{"compound": "MgAu2F8", "space_group": "C2/m", "system": "ε_biax = -4.5% in the (001) plane, all other strains zero", "method": "HSE06+D3(BJ)", "lowest q = 0 optical phonon frequency ν_opt (minus sign if imaginary) [cm⁻¹]": -33.27}